{"formula": "α-cristobalite SiO2(101) surface with 4.9 single silanol groups per nm²", "case": "band of the Si-O stretch of OH bonded to Si (mixed with the motion of the slab's own bonds; 3 modes per cell) at the reacting site after the step Al-O-H* + HfCl4 → Al-O-HfCl3* + HCl (earlier: AlMe3 monomer binds at O-H and loses Me as CH4, then H2O replaces the grafted group's Me with OH, releasing CH4 (twice)), 1.6 nm² cell", "xc": "r²SCAN+rVV10", "remark": "such values missed their lab check in r2SCAN+rVV10; the product may have lower forms", "harmonic frequency ω of the band's lowest-frequency mode [1/cm]": 961, "highest harmonic frequency in the band [1/cm]": 985, "harmonic vibrational wavenumber for light polarised along the surface normal [1/cm]": 975, "ν̃_harm for in-plane polarised light [1/cm]": 966}